DFT results

Q: What does r2SCAN+rVV10 with the gap of HSE06, with independent particles give for Hg4As6O11 in C2/c, no. 15 (gap: HSE06, wavelength: 225, period: 100, width: 30, height: 150)?
A: The Re(ñ) of the film at 225 nm is 2.45 and the extinction coefficient κ of the film at a wavelength of 225 nm is 1.03.